Simulation summary

## Zr3NbTe8 (R-3m), Sb substituting for Nb, 1 in 4
r2SCAN meta-GGA results
remark: doubtful: it includes the strain energy of another functional's geometry
substitution energy: 1.36 eV